Simulation summary

A (100) film of CdCoOS (about 11 Å thick (on the ordered crystal's own axes), with Zn for the outermost Cd) was studied in HSE06 (remark: doubtful: the cells may differ in a second way, such as a distortion that only some of them made, so their differences needn't come from the stated change), where its net spin moment equals 0.42 Bohr magnetons per atom.
CePtZn (001) in No. 62 (d_slab = 7.9 Å) was studied in PBEsol, where its net spin moment equals 0.31 Bohr magnetons per atom.
NaPrS2 (11-20) in No. 166 (d_slab = 8.1 Å) was studied in PBEsol, where its net spin moment equals 0.50 Bohr magnetons per atom.
A (100) thin film of SrMnRhGe2 (thickness ~8 Å, Cu replacing the outermost Mn atoms) was studied in PBEsol, where its net spin moment equals 0.22 Bohr magnetons per atom.
GdPtSi (110) in No. 109 (d_slab = 5.8 Å) was studied in HSE06, where its net spin moment equals 2.45 Bohr magnetons per atom.
Within r²SCAN, FeNiB2 (010) in No. 11 (d_slab = 6.0 Å) is found to have a net spin moment of 0.31 Bohr magnetons per atom.
Within r²SCAN, Cs2InCrI5Cl in No. 107 (remark: not the ground state) is found to have a net spin moment of 0.30 Bohr magnetons per atom.
terbium diboride (TbB2) in No. 191 was studied in r²SCAN, where its net spin moment equals 2.17 Bohr magnetons per atom.
Within WC, the (001) facet of iron monoboride (FeB) in No. 62 (d_slab = 5.9 Å) is found to have a net spin moment of 0.85 Bohr magnetons per atom.
The (001) surface of RuInO4 in P2/c (7.8 Å film) was studied in HSEsol (remark: not the ground state), where its net spin moment equals 0.28 Bohr magnetons per atom.
Ti2ZrMoS8 in No. 12 was studied in rVV10, where its net spin moment equals 0.15 Bohr magnetons per atom.
Within LDA, Co5Pd (10-10) in No. 164 (d_slab = 6.6 Å) is found to have a net spin moment of 1.51 Bohr magnetons per atom.
Within HSE06, KFeMo2O8 (10-10) in No. 164 (d_slab = 4.9 Å) is found to have a net spin moment of 0.42 Bohr magnetons per atom.
FeNiSe4 in No. 12 was studied in r²SCAN+rVV10, where its net spin moment equals 0.26 Bohr magnetons per atom.
PtNi3 in No. 139 was studied in SOGGA, where its net spin moment equals 0.62 Bohr magnetons per atom. In experiments on Ni0.75Pt0.25 (alloy), the saturation moment per atom is 0.44 μB.
Within LDA, a freestanding sheet of CdCl2-type cobaltous chloride (number of layers: 1) is found to have a net spin moment of 1.00 Bohr magnetons per atom.